Compound	System	Theory	Remark	Result
fluorinated anatase TiO2 (101) surface bearing 5.2 terminal F/nm² and 5.2 bridging F/nm², after 1.7 O/nm² were each substituted by 2 F	surface unit cell of 1.16 nm²	r2SCAN+rVV10	a rebuilt layer, which a real surface needn't reach; from a provisional projection	⟨ICOHP⟩ before modification (intact back bonds to F and O, surface Ti receiving 1 added F) -3.98 eV; mean back-bond ICOHP after the modification step for surface titanium bearing 1 added F (intact bonds to fluorine and oxygen only) -4.17 eV
a rearranged form of fluorinated monoclinic HfO2(-111), with F, after adsorbing 6.1 HF per nm²	1.31 nm² cell	r2SCAN+rVV10	a rebuilt layer, which a real surface needn't reach; from a provisional projection	⟨ICOHP⟩ before modification (intact back bonds to F and O, surface Hf receiving 2 added F) -3.85 eV; mean back-bond ICOHP after the modification step for surface hafnium bearing 2 added F (intact bonds to fluorine and oxygen only) -3.79 eV
F-terminated rutile GeO2(110) (terminal fluorine 5.6 nm⁻², bridging fluorine 5.6 nm⁻²) with HF then adsorbed at a coverage of 3.7 nm⁻²	surface unit cell of 1.07 nm²	r2SCAN+rVV10	a rebuilt layer, which a real surface needn't reach; from a provisional projection; sensitive to the slab's thickness	mean ICOHP of the intact back bonds to F, O before the modification (lifted surface Ge bonded to 1 F of the added atoms) -5.74 eV; mean ICOHP of the intact back bonds to F, O after the modification (lifted surface Ge bonded to 1 F of the added atoms) -5.39 eV